First-principles data

Q: What does rev-vdW-DF2 give for the reaction Ni(tmeda)Cl2* → Ni(tmeda)Cl* + Cl* on Ni/Si-terminated NiSi(111) precovered with 5.2 CH3 per nm² (1.54 nm² cell, tmeda: tetramethylethylenediamine) (remark: DFT didn't follow the whole path)?
A: The length of the breaking Ni-Cl bond in the transition state is 2.29 angstrom, the ν‡ (magnitude of the imaginary frequency, fixed slab) is 42 cm-1, the q_Bader(ads) at the TS is -0.28 e and the ZPE correction to the forward barrier is -0.05 eV.